Calculated properties

With HSE06+D3, we obtain for Ga2TeS (R3m) (-3% uniaxial strain along [1-100]) (remark: doubtful) a hole effective mass (harmonic mean over directions) of 0.259 m_0.
With HSE06 hybrid DFT, we obtain for SnCs2F4I2 (I4/mmm) (remark: doubtful) a hole effective mass (harmonic mean over directions) of 1.665 m_0.
Calculations on Cs3Rb2CuSbP (R3m) with revTPSS yield a hole effective mass (harmonic mean over directions) of 1.140 m_0.
Calculations on Bi2WO6 (Aea2) (-3% biaxial strain in the (001) plane) with GAM yield a hole effective mass (harmonic mean over directions) of 3.279 m_0.